Computed values

With r²SCAN, we obtain for Ta6WB7 [C2/m] (with the lattice vectors of Ta6WC7) an electronic density of states near the Fermi level (within about 0.4 eV) of 0.196 states/eV per atom. Calculations on MoReSe4 [P-3m1] with GGA-PBE yield an electronic density of states near the Fermi level (within about 0.4 eV) of 0.466 states/eV per atom. Calculations on Ag5Cu2Al5 [P3m1] (+4.5% shear deformation between [1-100] and [11-20]) with TPSS yield an electronic density of states near the Fermi level (within about 0.4 eV) of 0.324 states/eV per atom. With DFT-LDA, we obtain for LuCu4Al8 [I4/mmm] (+1% biaxial strain parallel to (001)) an electronic density of states near the Fermi level (within about 0.4 eV) of 0.274 states/eV per atom. Calculations on LiAg2Al [P4/mmm] (P4/mmm-ordered, unlike-pair fraction 33%) with PBEsol+D3(BJ) (remark: doubtful) yield an electronic density of states near the Fermi level (within about 0.4 eV) of 0.286 states/eV per atom. Calculations on TaVO5 [Cmmm] (on the lattice of TaNbO5) with r²SCAN+rVV10 yield an electronic density of states near the Fermi level (within about 0.4 eV) of 0.142 states/eV per atom. Calculations on WCoSi [Amm2] (+0.8% axial strain in the [010] direction) with GGA-PBEsol yield an electronic density of states near the Fermi level (within about 0.4 eV) of 0.606 states/eV per atom. With WC, we obtain for Y5Bi3 [P63/mcm] (with the lattice vectors of Y5Sb3) an electronic density of states near the Fermi level (within about 0.4 eV) of 0.723 states/eV per atom. Calculations on AuAg8In2Sb [Amm2] with GGA-PBE yield an electronic density of states near the Fermi level (within about 0.4 eV) of 0.313 states/eV per atom. With GGA-PBEsol, we obtain for MoCrB4 [P6/mmm] an electronic density of states near the Fermi level (within about 0.4 eV) of 0.481 states/eV per atom and a maximum site-projected spin moment of 1.739 Bohr magnetons. Calculations on SbB5P6 [Amm2] (with the lattice vectors of AlB5P6) with rev-vdW-DF2 yield an electronic density of states near the Fermi level (within about 0.4 eV) of 0.278 states/eV per atom. Calculations on AuCuSn2 [P3m1] (+1% axial strain in the [0001] direction) with DFT-LDA yield an electronic density of states near the Fermi level (within about 0.4 eV) of 0.321 states/eV per atom and a uniaxial stress (tension positive) of 1.553 GPa. Calculations on ordered Ge0.5Si4.5C [Cm] with GGA-PBEsol yield an electronic density of states near the Fermi level (within about 0.4 eV) of 0.135 states/eV per atom. Calculations on RuCuAl12 [Amm2] (at a pressure of 5 GPa) with GGA-PBEsol yield an electronic density of states near the Fermi level (within about 0.4 eV) of 0.401 states/eV per atom. With GGA-PBE, we obtain for Pb2Si6CGe7 [P3m1] an electronic density of states near the Fermi level (within about 0.4 eV) of 0.201 states/eV per atom. With GGA-PBEsol, we obtain for LiV2O4 [P21/m] (-1.5% axial strain in the [001] direction) an electronic density of states near the Fermi level (within about 0.4 eV) of 0.526 states/eV per atom, a spin polarisation of the electronic states near the Fermi level of 83.46 % and a maximum site-projected spin moment of 1.346 Bohr magnetons. Calculations on BeVMn [Ama2] (+1.5% biaxial strain parallel to (001)) with GGA-PBEsol yield an electronic density of states near the Fermi level (within about 0.4 eV) of 0.864 states/eV per atom and a mean in-plane stress σ∥ (positive = tensile) of 5.944 GPa. With rev-vdW-DF2, we obtain for NbW3Te8 [P-6m2] (remark: doubtful) an electronic density of states near the Fermi level (within about 0.4 eV) of 0.284 states/eV per atom. Calculations on elemental chlorine [Fmmm] (at a pressure of 2 GPa) with r²SCAN+rVV10 yield an electronic density of states near the Fermi level (within about 0.4 eV) of 0.417 states/eV per atom. Calculations on W2RuFe3 [Ama2] (+0.5% biaxial strain parallel to (010)) with GGA-PBEsol yield an electronic density of states near the Fermi level (within about 0.4 eV) of 1.148 states/eV per atom, a spin polarisation of the electronic states near the Fermi level of 6.46 %, a maximum site-projected spin moment of 1.262 Bohr magnetons, a strain-induced change in total energy of 0.893 meV per atom and a mean in-plane stress σ∥ (positive = tensile) of 2.608 GPa. With GGA-PBE, we obtain for RuCo2NiSi8 [P2/m] an electronic density of states near the Fermi level (within about 0.4 eV) of 0.340 states/eV per atom. Calculations on Ru2PtAg [P3m1] (at a pressure of 8 GPa) with LDA (VWN) yield an electronic density of states near the Fermi level (within about 0.4 eV) of 0.676 states/eV per atom. Calculations on Sn2WTeS8 [Pmm2] with GGA-PBEsol (remark: doubtful: the cells may differ in a second way, such as a distortion that only some of them made, so their differences needn't come from the stated change) yield an electronic density of states near the Fermi level (within about 0.4 eV) of 0.299 states/eV per atom. With GGA-PBEsol, we obtain for WMo2N3 [P-3m1] (-3% axial strain in the [1-100] direction) an electronic density of states near the Fermi level (within about 0.4 eV) of 0.457 states/eV per atom, a strain-induced change in total energy of 15.83 meV per atom and a uniaxial stress (tension positive) of -17.18 GPa.